Simulation summary

According to PBE, Fe3CoB4 (Pm) (uniaxial strain ∥ [001]: +2%) has a first-shell B bond distance (max.) of 1.796 angstrom and an average Poisson strain of -0.611 %.

According to PBEsol, FeNi3B2 (Fmm2) (uniaxial strain ∥ [010]: +2%) (remark: not the ground state) has a first-shell B bond distance (max.) of 2.155 angstrom and an average Poisson strain of -0.547 %.

According to PBEsol, CoFeB (Ima2) has a first-shell B bond distance (max.) of 2.139 angstrom.

According to PBE, CaMgB8 (Pmn21) (-0.5% biaxial strain in the (001) plane) has a first-shell B bond distance (max.) of 1.873 angstrom and a strain perpendicular to the (001) plane of 0.251 %.